Simulation summary

Hf2MnRh [#123] (-0.8% [110] uniaxial strain) was studied in DFT-r2SCAN, where its lowest optical phonon frequency at Γ (imaginary shown as negative) equals 84.35 cm^-1.